Calculated properties

Fe₆NiPt₁₂ (space group R-3, rhombohedral) by DFT-r2SCAN → E_form -0.26 eV per atom
AgNbO3 (space group Pm-3m) by DFT-r2SCAN → electron effective mass m* 0.44 m_e
Ni₃MnSe₆ (space group R3, rhombohedral) by DFT-r2SCAN → d(log moment)/d(log volume) 1.82, inverse volume compressibility 81.7 GPa
PbBiInO6 (space group P42nm) by DFT-HSE06 → calculated band gap 0.59 eV
Cs4RbKAs2 (space group P-6m2) by r²SCAN+rVV10 shifted to the HSE06 gap → calculated absorption edge offset above E_g 0.41 eV, energy at which direct absorption first reaches 10 per micrometre 1.47 eV, α_dir(589 nm) 50 per μm, ideal solar cell efficiency for a 0.5 μm thick absorber with direct absorption only 12.4 %
RbLaHgSe₃ (space group Cmcm, orthorhombic) by r²SCAN+rVV10 → average atomic basin volume of rubidium from Bader analysis 28.6 Å^3, average atomic basin volume of lanthanum from Bader analysis 21.8 Å^3, average atomic basin volume of mercury from Bader analysis 24.9 Å^3, average atomic basin volume of selenium from Bader analysis 37.5 Å^3
Au₄Si (space group C222₁, orthorhombic) by DFT-r2SCAN → total DOS at the Fermi energy calculated with SOC 0.10 per eV per atom
Rb₂AgHg (space group P2₁/m, monoclinic) by DFT-r2SCAN → imaginary part of the interband dielectric function at 3 eV 4.2, imaginary part of the interband dielectric function at 5 eV 1.5
Hf₆VAs₂ (space group P-62m, hexagonal) by DFT-r2SCAN → spectral reflectance R(λ) at 450 nm 50 %, spectral reflectance R(λ) at 550 nm 51 %, spectral reflectance R(λ) at 633 nm 55 %, spectral reflectance R(λ) at 650 nm 56 %
CuPN2 (space group I-42d) by DFT-HSE06 → calculated band gap 3.29 eV
V₂Al (space group I4/mmm, tetragonal) by DFT-r2SCAN → shear modulus G 90.0 GPa, Young's modulus of elasticity 218 GPa, Poisson's ratio 0.21, theoretical density 5.05 g/cm3, inverse volume compressibility 126 GPa, A_U 0.85
Ag₄HfTe₄ (space group I-42m, tetragonal) by r²SCAN+rVV10 shifted to the HSE06 gap → zero-frequency electronic refractive index 2.81, high-frequency dielectric constant 7.91, real refractive index (589 nm) 3.20, long-wavelength birefringence 0.006, birefringence Δn at 589 nm 0.021, energy at which direct absorption first reaches 1 per micrometre 2.53 eV
Fe₃O₄ (space group Imma, orthorhombic) by r²SCAN+U → hole mass parallel to the c-axis 1.5 m_e, hole mass along the b-axis 4.3 m_e, hole eff. mass (a direction) 7.7 m_e
BaSrAuGa (space group Amm2) by DFT-r2SCAN → imaginary part of the interband dielectric function at 3 eV 5.6, imaginary part of the interband dielectric function at 5 eV 5.4
RuPtCuSi (space group F-43m, cubic) by DFT-r2SCAN → CIE L* 75, colour parameter a* 6, colour coordinate b* -1, C* value in CIELAB color space 6
RbTlSe₅ (space group Cm, monoclinic) by DFT-HSE06 → calculated direct band gap 1.44 eV, bandgap calculated with spin–orbit coupling (SOC) 1.15 eV, calculated lowest direct bandgap including spin-orbit interaction 1.38 eV
C₁₆H₁₆Cl₂N₂O₃ (space group P-1, triclinic) by r²SCAN+rVV10 → average atomic basin volume of carbon from Bader analysis 9.8 Å^3, average atomic basin volume of hydrogen from Bader analysis 5.8 Å^3, average atomic basin volume of oxygen from Bader analysis 15.5 Å^3, average atomic basin volume of nitrogen from Bader analysis 13.4 Å^3, average atomic basin volume of chlorine from Bader analysis 30.4 Å^3
NaIrPbH₆ (space group F-43m, cubic) by DFT-r2SCAN → electron effective mass m* 0.50 m_e
Hf₃Mn₂Cu (space group P4/mmm, tetragonal) by DFT-r2SCAN → nearest-neighbour bond length d(Hf–Cu) 2.80 angstrom, nearest-neighbour bond length d(Hf–Mn) 2.84 angstrom
BaLaAu3 (space group Cmcm) by DFT-r2SCAN → imaginary part of the interband dielectric function at 0.5 eV 49, imaginary part of the interband dielectric function at 0.75 eV 34, imaginary part of the interband dielectric function at 1 eV 31, imaginary part of the interband dielectric function at 1.25 eV 25, imaginary part of the interband dielectric function at 1.5 eV 19, imaginary part of the interband dielectric function at 2 eV 11
HfGaAl (space group Cmmm) by DFT-r2SCAN → wavelength of the dip in reflectivity 670 nm, reflectance at the dip 53 %
EuYbInS₄ (space group Pnma, orthorhombic) by r²SCAN+rVV10 → number of 5s electrons per indium atom in filled states 0.9, occupied In 5s band center relative to the Fermi level -7.01 eV, number of 5p electrons per indium atom in filled states 1.5, number of 3p electrons per sulfur atom in filled states 4.7, occupied S 3p band center relative to the Fermi level -2.75 eV
CuAuTe2 (space group C2/m) by r²SCAN+rVV10 (remark: elastically unstable) → 46 component of the elastic stiffness tensor in Voigt notation -12.7 GPa
Y₂PtAuGa₄ (space group Amm2, orthorhombic) by DFT-r2SCAN → imaginary part of the interband dielectric function at 3 eV 17, imaginary part of the interband dielectric function at 5 eV 9.5